HSE06 predicts that a Ge substitutional on N in GaN (charge 0, spin 1/2, about C1 symmetry, nucleus: Ga with 4 N at 1.93 to 1.95 Å, 4.94 Å from the atom with the most spin) (remark: the isotropic part lacks core polarization) has an isotropic ⁶⁹Ga hyperfine coupling a of 25.0 MHz and an axial ⁶⁹Ga hyperfine coupling b (A∥ = a + 2b) of 2.89 MHz.